When Zr₃CN₂ in P6₃22, #182 is calculated with MACE-MPA-0 (machine-learned potential), the shear modulus (Hill average) is 139.3 GPa, the Young's modulus (Hill average) is 344.9 GPa, the highest zone-centre vibration of the computed cell is 626.6 cm⁻¹ and the energy of mixing from ZrN and ZrC in the P63/mmc structure is -47.58 meV/atom.
When a PtNiSi₂(110) slab in P4mm, #99 (9.2 Å film) is calculated with DFT-r2SCAN, the calculated band gap is 0.00 eV.
We ran DFT-PBEsol on the point defect Sc_Hf in SrHfSb₄ in Aem2, #39 (1 in 4) (remark: doubtful: it includes the strain energy of another functional's geometry) and found that its substitution energy is -0.92 eV.
We ran DFT-PBE on a CoAuSi₂(010) slab in Pmc2₁, #26 (18.1 Å film) and found that its density of states within about 0.2 eV of the Fermi level is 0.519 states/eV per atom.
We ran optB88-vdW on a Ga₂AlAs₂Sb(112̄0) slab in P3m1, #156 (6.3 Å film) and found that its calculated band gap is 0.40 eV.
When the point defect W_Mo (site 2 of 2) in MoN in P6₃/mmc, #194 (25% W) is calculated with PBE+SOC, the density of states within about 0.4 eV of the Fermi level is 0.406 states/eV per atom.
When WC-type NbN is calculated with DFT-PBEsol, the lattice constant a is 2.935 Å, the lattice constant c is 2.857 Å, the density is 8.327 g/cm³, the mean distance to the nearest neighbour is 2.217 Å and the shortest distance between two atoms is 2.217 Å. Experiment gives it a = 2.95 Å (WC type, Nb-rich limit of homogeneity range). Experiment gives NbN (δ, cubic, Fm-3m) a density of 8.3 g/cm³.
When the point defect Liᵢ⁰ in ordered TaAs₀.₅P₀.₅ in Imm2, #44 (36-atom cell) is calculated with DFT-PBE, the density of states within about 0.4 eV of the Fermi level is 0.211 states/eV per atom.